Calculated properties

compound & system & theory & remark & energy of the activated complex relative to the reactant in the gas phase [eV] & transition-state energy relative to that on the clean surface, both referenced to the gas phase [eV] \\
\hline
reaction Mo((CH3)3CN)2(N(CH3)2)2* → Mo((CH3)3CN)2(CH3NCH2)(N(CH3)2)* + H* on Mo(110) precovered with 11.4 Si per nm² & lateral cell area: 1.75 nm² & rev-vdW-DF2 & this method missed its lab check on clean surfaces' barriers; the barrier may be too high, as the path starts above the reactants' lowest state & -1.47 & 2.79 \\